Calculated properties

## MgHgCdS3 (P3m1)
GGA-PBEsol results
calculated minimum direct band gap: 0.702 eV